Task: estimate the DFT-r2SCAN result for TiTaC₂ (R3̄m).
Answer: ρ(300 K) for 8 nm × 8 nm wire from r2SCAN 29.0 micro-ohm cm

Task: estimate the DFT-r2SCAN result for YMgZn₂ (Fm3̄m).
Answer: ρ(300 K) for 8 nm × 8 nm wire from r2SCAN 22.7 micro-ohm cm

Q: What does DFT-r2SCAN give for Rb2K7(BH4)2 (I-4m2)?
A: The ρ(300 K) for 8 nm × 8 nm wire from r2SCAN is 29.4 micro-ohm cm.

Q: What does DFT-r2SCAN give for BaIr₂Al₉ (P6/mmm)?
A: The ρ(300 K) for 8 nm × 8 nm wire from r2SCAN is 34.0 micro-ohm cm.

Q: What does DFT-r2SCAN give for ordered Rb₀.₅K₀.₅Cu₂Si (P6̄m2)?
A: The ρ(300 K) for 8 nm × 8 nm wire from r2SCAN is 21.4 micro-ohm cm.

Task: estimate the DFT-r2SCAN result for K₂Cd₂SnSb (P4mm).
Answer: ρ(300 K) for 8 nm × 8 nm wire from r2SCAN 27.6 micro-ohm cm

Q: What does DFT-r2SCAN give for La₄PtZn (Pmn2₁)?
A: The ρ(300 K) for 8 nm × 8 nm wire from r2SCAN is 189.5 micro-ohm cm.

Q: What does DFT-r2SCAN give for LaPtSi₃ (I4mm)?
A: The ρ(300 K) for 8 nm × 8 nm wire from r2SCAN is 30.1 micro-ohm cm.

Q: What does DFT-r2SCAN give for B2 RhGa (Pm-3m)?
A: The ρ(300 K) for 8 nm × 8 nm wire from r2SCAN is 38.3 micro-ohm cm.

Q: What does DFT-r2SCAN give for LiLuPd₂ (P4/mmm)?
A: The ρ(300 K) for 8 nm × 8 nm wire from r2SCAN is 15.2 micro-ohm cm.

Task: estimate the DFT-r2SCAN result for Pd₃In (P6₃/mmc).
Answer: ρ(300 K) for 8 nm × 8 nm wire from r2SCAN 25.8 micro-ohm cm

Q: What does DFT-r2SCAN give for LiPtGaAl (F4̄3m)?
A: The ρ(300 K) for 8 nm × 8 nm wire from r2SCAN is 19.5 micro-ohm cm.

Task: estimate the DFT-r2SCAN result for KCu10Se2 (P4/mmm).
Answer: ρ(300 K) for 8 nm × 8 nm wire from r2SCAN 29.9 micro-ohm cm

Task: estimate the DFT-r2SCAN result for Pa₄Co₄InSn₃ (P4̄3m).
Answer: ρ(300 K) for 8 nm × 8 nm wire from r2SCAN 148.8 micro-ohm cm

Q: What does DFT-r2SCAN give for Rb2Pd2PbSn (Pm)?
A: The ρ(300 K) for 8 nm × 8 nm wire from r2SCAN is 68.0 micro-ohm cm.

Task: estimate the DFT-r2SCAN result for ZrPd₃ (Pm3̄m).
Answer: ρ(300 K) for 8 nm × 8 nm wire from r2SCAN 53.5 micro-ohm cm

Q: What does DFT-r2SCAN give for ordered Ti₂Ge₀.₅Si₀.₅N (P6̄m2)?
A: The ρ(300 K) for 8 nm × 8 nm wire from r2SCAN is 20.4 micro-ohm cm.

Task: estimate the DFT-r2SCAN result for PdAlO₂ (R3̄m).
Answer: ρ(300 K) for 8 nm × 8 nm wire from r2SCAN 10.9 micro-ohm cm

Task: estimate the DFT-r2SCAN result for half-Heusler MgCuSb.
Answer: ρ(300 K) for 8 nm × 8 nm wire from r2SCAN 80.0 micro-ohm cm

Task: estimate the DFT-r2SCAN result for Ca₃PdPt₂Cd₃ (P6̄2m).
Answer: ρ(300 K) for 8 nm × 8 nm wire from r2SCAN 24.4 micro-ohm cm

Task: estimate the DFT-r2SCAN result for ScTiAl₆ (P4/mmm).
Answer: ρ(300 K) for 8 nm × 8 nm wire from r2SCAN 21.6 micro-ohm cm and charge-carrier thermal conductivity κe (300 K) 67 W/(m K)

Q: What does DFT-r2SCAN give for MgIr₂Ga (Fm3̄m)?
A: The ρ(300 K) for 8 nm × 8 nm wire from r2SCAN is 12.1 micro-ohm cm.

Q: What does DFT-r2SCAN give for RuPtP (F4̄3m)?
A: The ρ(300 K) for 8 nm × 8 nm wire from r2SCAN is 14.3 micro-ohm cm.

Task: estimate the DFT-r2SCAN result for MgCoSi (P4/nmm).
Answer: ρ(300 K) for 8 nm × 8 nm wire from r2SCAN 26.1 micro-ohm cm